PBE run on InN (F-43m), (110) surface, 10.6 Å film (remark: doubtful: it includes the strain energy of another functional's geometry) finished: surface energy per unit area = 1.30 J/m²
HSE06@PBE run on Ga₂SeTe, 2D form (remark: doubtful) finished: ionisation energy = 5.90 eV